Within r2SCAN, Fe2Ni9Sn (P4/mmm) is found to have an avg. Bader charge (Fe) of 0.53 e, an avg. Bader charge (Ni) of -0.18 e and an avg. Bader charge (Sn) of 0.54 e.
Within r2SCAN, TiAl3-type NbGa3 is found to have an avg. Bader charge (Nb) of 0.68 e and an avg. Bader charge (Ga) of -0.23 e.